| formula | space group | system | method | remark | result |
|---|---|---|---|---|---|
| Pb5SSe2Te2 | Imm2 | - | MACE-MPA-0 (machine-learned potential) | - | volume per atom 31.8 Å³/atom |
| Ta₄WC₂N₃ | P3m1 | vanadium substitutional on Ta (site 2 of 4), 1 out of 16 | PET-OMat-S (machine-learned potential) | - | substitutional energy 0.28 eV |
| Ti₂Co(100) surface | I4/mmm | d_slab = 11.8 Å | BLYP | - | density of states N(E) averaged over approximately EF ± 0.2 eV 1.173 states/eV per atom; spin polarisation near the Fermi level -1.61 %; maximum spin magnetic moment on a single atom 0.557 μ_B |
| Sc5SiS4 | I4/m | Ni substituting for Si, 1 in 4 | r²SCAN | - | lattice constant a 8.319 angstrom; cell length c 5.258 angstrom; average distance from the impurity site to the 6 nearest atoms 2.518 angstrom; relative variation of the volume per atom -0.559 % |
| Ga₅Al₃N₅P₃ | P3m1 | Si substitutional on Ga (site 4 of 5), 1 out of 15 | PET-MAD-S 1.6 (machine-learned potential) | - | substitutional energy -0.45 eV |
| Bi₂FeAlO₆ | R-3 | neutral Bi-site vacancy, 40-atom cell, chemical potentials of the pure elements | HSE06 | not the ground state; doubtful: it includes the strain energy of another functional's geometry | energy of formation 6.83 eV |
| PtNi₂Te₃SeS₂ | P1 | - | rev-vdW-DF2 | - | calculated E_gap 0.00 eV |
| CsAlC₂O₆ | P-1 | - | TPSS | - | calculated E_gap 4.93 eV |
| Sr₄CaS₅(100) surface | I4/mmm | d_slab = 4.2 Å | r2SCAN+rVV10 | - | IP 4.83 eV |
| Al₆PAsSb₄ | P1 | Sn substitutional on Al (site 6 of 6), 1 out of 24 | SOGGA11 | doubtful | substitutional energy 1.42 eV |
| ScPd₄Au₃(100) surface | I4/mmm | d_slab = 4.1 Å | HSE06 | doubtful | density of states N(E) averaged over approximately EF ± 0.2 eV 0.206 states/eV per atom |
| Sr₂Ag₄SnGe₃ | P-4m2 | neutral Ge-site vacancy (5-fold site), 30-atom cell, chemical potentials of the pure elements | r²SCAN | doubtful | energy of formation 0.97 eV |
| CaPd₁₂ | P6/mmm | Ni substitutional on Pd (10-fold site), 1 out of 36 | PBEsol | - | substitutional energy 0.04 eV |
| MgB₂ | - | thin film exposing the (10-11) face, thickness of about 11 Å, with substitution of the outermost Mg by Sc | PBEsol | - | mean distance to the closest neighbouring atom 1.950 angstrom; vertical height h between the lowest and highest atoms 8.757 angstrom; first-neighbor distance from a substitutional site to the film's host atoms 2.439 angstrom |
| HfTaSe | P4/nmm | - | rVV10 | - | K0 71 GPa |
| HfZrSiGeO₈ | I-4m2 | - | HSE06 | - | heat of formation -3.05 eV/atom |
| BaSrNiH₄ | Cmcm | - | r²SCAN | - | ΔH_mix relative to Sr₂NiH₄ (I4/mmm) and Ba₂NiH₄ (I4/mmm) 7.718 meV atom⁻¹ |
| A15 Nb₃Ir | - | Na substitutional on Ir, 1 out of 8 | r²SCAN | - | density of states N(E) averaged over approximately EF ± 0.4 eV 0.764 states/eV per atom |
| SnSe | - | Ag substitutional on Sn in a sheet, 1 out of 18 | PBEsol | - | lattice constant a 4.190 angstrom; vertical height h between the lowest and highest atoms 3.400 angstrom; average distance from the impurity site to the 5 nearest atoms 2.824 angstrom; relative change in area per atom -1.992 % |
| Mg₂HgS₃(010) surface | Fdd2 | d_slab = 18.2 Å | HSE06 | - | mean distance to the closest neighbouring atom 2.439 angstrom; separation of the film's two opposite outermost atomic planes 16.39 angstrom; smallest interatomic separation 2.364 angstrom |
| V₂Ru₃Ge₂(11-20) surface | R3m | d_slab = 8.3 Å | r2SCAN+SOC | - | work function 4.53 eV |
| MgLaPdAg(11-20) surface | R3m | d_slab = 7.0 Å | r2SCAN+rVV10 | doubtful: it includes the strain energy of another functional's geometry | surface energy γ 1.10 J/m^2 |
| TaRh₂Zn | I4/mmm | Cu substitutional on Zn, 1 out of 8 | PET-OMAD-S (machine-learned potential) | - | substitutional energy 0.46 eV |
| SrAgSi | P63/mmc | Ba substituting for Sr, 1 in 8 | MS-PBEl | - | density of states N(E) averaged over approximately EF ± 0.4 eV 0.625 states/eV per atom |